Calculated properties

Q: What does DFT-r2SCAN give for the Ge–Sc complex (GeAl–ScAl) in wurtzite aluminum nitride (most stable geometry for each charge state) (remark: its two charges lie on unlike sites or axes; not checked against measurements)?
A: The (1+/1−) transition level above the valence band is 3.99 eV, the dε(+1/-1)/dP, referenced to the VBM is 22 meV/GPa and the pressure coefficient of the depth of the (+1/-1) charge transition level below the conduction band edge is 20 meV/GPa.

Task: estimate the DFT-r2SCAN result for the Σ = 5 (210) symmetric tilt boundary about [001] in fcc copper decorated with substitutional magnesium (uniaxial tensile strain along the GB normal at 0 K with fixed transverse dimensions, one magnesium atom per 0.14 nm² of GB, bicrystal of 30 sites, 3.6 Å wide at its narrowest, 12 Å between GBs) (remark: not checked against measurements; usually a few % past an instability).
Answer: ideal tensile strength (maximum normal stress) 13.1 GPa

Task: estimate the harmonic transition-state theory on r2SCAN+rVV10//rev-vdW-DF2 result for the reaction Ir(C2H4)2(acac)* → Ir(CH3C(O)CC(CH3)O)(C2H4)2* + H* on Ir(111) precovered with 7.4 Si per nm² (1.61 nm² cell, acac: acetylacetonate) (remark: the same calculation in rev-vdW-DF2 missed its lab check on clean surfaces' barriers; may be too fast, as any rise to the separated fragments isn't counted).
Answer: log10 k_fwd (s⁻¹) at 200 °C -0.3, log10 k_fwd (s⁻¹) at 300 °C 1.9, log10 k_fwd (s⁻¹) at 400 °C 3.6 and reactive sticking coefficient at 300 °C (log10) 0.0

Task: estimate the ωB97M-V/C-PCM//B3LYP-D4 result for the aqueous cleavage of the Ge-H bond of Ge(SiH3)3-H (a cluster model of SiGe) by HF with H3O⁺ (3 further explicit waters, etchant at 1 mol/L, its parts already together, direct path with no adduct) (remark: this method missed its lab check).
Answer: Gibbs free energy of the reactant complex relative to the separated reactants at 25 °C 44.2 kJ mol⁻¹, relative Gibbs free energy of the TS for Ge–F formation, Ge–H cleavage and 3 H transfers at 25 °C (separated reactants = 0) 149.0 kJ mol⁻¹ and product-complex free energy at 25 °C, referenced to the free reactants 26.2 kJ mol⁻¹